First-principles data

[r2SCAN meta-GGA] BaCuRuAs2 (I-4m2): density of states within about 0.4 eV of the Fermi level = 0.706 states/eV per atom